the gas-phase dissociation AlCl(OiPr)⁻ → Al(OiPr) + Cl⁻ was studied in ωB97M-V//ωB97X-D3(BJ) (remark: not checked against measurements), where its dissociation energy at 0 K equals 1.33 eV.
the gas-phase dissociation HfCl(OMe)2⁻ → HfCl(OMe) + OCH3⁻ was studied in ωB97M-V//ωB97X-D3(BJ) (remark: not checked against measurements; the spin-orbit correction may lower a closed shell slightly too much), where its dissociation energy at 0 K equals 4.05 eV.
Within ωB97M-V//ωB97X-D3(BJ), the gas-phase dissociation c-C6H12⁺ → C6H11⁺ (SMILES [CH]1CCCCC1) + H (parent molecule: cyclohexane) (remark: not checked against measurements) is found to have a dissociation energy at 0 K of 1.38 eV.
the unimolecular decomposition HN3⁻ → H + NNN⁻ in vacuum (parent molecule: hydrazoic acid) was studied in ωB97M-V//ωB97X-D3(BJ) (remark: not checked against measurements; the ion is at best metastable), where its dissociation energy at 0 K equals 1.21 eV.
Within ωB97M-V//ωB97X-D3(BJ), the gas-phase dissociation GaCl2(PH3)⁺ → GaCl2⁺ + PH3 (remark: not checked against measurements) is found to have a dissociation energy at 0 K of 1.81 eV.
Within ωB97M-V//ωB97X-D3(BJ), I⁺ elimination from SnF3I⁺ in vacuum to yield SnF3 (remark: not checked against measurements) is found to have a dissociation energy at 0 K of 2.13 eV.
the gas-phase dissociation Hf(NMe2)(OH)3⁺ → Hf(OH)3⁺ + NMe2 was studied in ωB97M-V//ωB97X-D3(BJ) (remark: not checked against measurements), where its dissociation energy at 0 K equals 2.93 eV.
Within ωB97M-V//ωB97X-D3(BJ), the gas-phase dissociation TaMeCl⁻ → TaCl + CH3⁻ (remark: not checked against measurements; includes a large, rough spin-orbit shift; a ground state's spin is unsure) is found to have a dissociation energy at 0 K of 4.15 eV.
Within ωB97M-V//ωB97X-D3(BJ), the gas-phase dissociation Sb(OEt)3⁻ → Sb(OEt)2 + OEt⁻ (remark: not checked against measurements) is found to have a dissociation energy at 0 K of 1.93 eV.
the neutral loss of CrOF3 from rearranged gaseous CrOF4⁺ yielding F⁺ was studied in ωB97M-V//ωB97X-D3(BJ) (remark: not checked against measurements; the double hybrid and the other functionals disagree; spin-contaminated), where its dissociation energy at 0 K equals 6.52 eV.
Within ωB97M-V//ωB97X-D3(BJ), the gas-phase dissociation Zr(NMe2)(OH)⁺ → Zr(NMe2) + OH⁺ (remark: not checked against measurements; a ground state's spin is unsure) is found to have a dissociation energy at 0 K of 12.75 eV.
the gas-phase dissociation MgCp(NCO)⁺ → MgCp⁺ + NCO was studied in ωB97M-V//ωB97X-D3(BJ) (remark: not checked against measurements), where its dissociation energy at 0 K equals 2.48 eV.
Within ωB97M-V//ωB97X-D3(BJ), the gas-phase dissociation SeH(OMe)⁻ → SeH⁻ + OCH3 (remark: not checked against measurements) is found to have a dissociation energy at 0 K of 0.53 eV.
the gas-phase dissociation CF2=CFCH=CH2⁻ → CF2CFCHCH + H⁻ (parent molecule: 1,1,2-trifluoro-1,3-butadiene) was studied in ωB97M-V//ωB97X-D3(BJ) (remark: not checked against measurements), where its dissociation energy at 0 K equals 4.09 eV.
Within ωB97M-V//ωB97X-D3(BJ), the gas-phase dissociation 1,2,4,5-C6H2F4⁻ → C6H2F3⁻ (SMILES Fc1[c]cc(F)c(F)c1) + F (parent molecule: 1,2,4,5-tetrafluorobenzene) (remark: not checked against measurements; the ion is at best metastable) is found to have a dissociation energy at 0 K of 2.95 eV.
Within ωB97M-V//ωB97X-D3(BJ), the gas-phase dissociation SiMe2I⁺ → SiMeI⁺ + CH3 (remark: not checked against measurements) is found to have a dissociation energy at 0 K of 4.10 eV.
WCl2Br2⁺ → WClBr2⁺ + Cl (gas phase) was studied in ωB97M-V//ωB97X-D3(BJ) (remark: not checked against measurements; a ground state's spin is unsure), where its dissociation energy at 0 K equals 3.88 eV.
Within ωB97M-V//ωB97X-D3(BJ), the gas-phase dissociation allyl⁻ → C2H3⁻ + CH2 (parent molecule: allyl radical) (remark: not checked against measurements) is found to have a dissociation energy at 0 K of 5.13 eV.
the dissociation of B(OH)3⁺ into B(OH)2 and OH⁺ in the gas phase was studied in ωB97M-V//ωB97X-D3(BJ) (remark: not checked against measurements), where its dissociation energy at 0 K equals 7.73 eV.
Within ωB97M-V//ωB97X-D3(BJ), the gas-phase dissociation dmamp⁺ (rearranged) → (CH3)2NCH2C(O)CH3 + CH3⁺ (parent molecule: 1-dimethylamino-2-methyl-2-propoxyl radical) (remark: not checked against measurements) is found to have a dissociation energy at 0 K of 5.27 eV.
the gas-phase dissociation Mo(SiMe3)F5⁻ (in loosely held pieces) → MoF5⁻ + SiMe3 was studied in ωB97M-V//ωB97X-D3(BJ) (remark: not checked against measurements; spin-contaminated; lacks the spin-orbit correction), where its dissociation energy at 0 K equals 2.10 eV.
the gas-phase dissociation Sb(SiMe3)3⁻ → Sb(SiMe3)2 + SiMe3⁻ was studied in ωB97M-V//ωB97X-D3(BJ) (remark: not checked against measurements; the ion is at best metastable), where its dissociation energy at 0 K equals 1.41 eV.
the gas-phase dissociation PGMEA⁺ (rearranged) → CH3CHOC(O)CH3 + CH2OMe⁺ (parent molecule: 1-methoxy-2-propyl acetate) was studied in ωB97M-V//ωB97X-D3(BJ) (remark: not checked against measurements), where its dissociation energy at 0 K equals 2.20 eV.
the gas-phase dissociation HfI(NMe2)3⁻ → Hf(NMe2)3 + I⁻ was studied in ωB97M-V//ωB97X-D3(BJ) (remark: not checked against measurements; the ion is at best metastable; a dipole-bound anion wouldn't show in this basis), where its dissociation energy at 0 K equals 1.11 eV.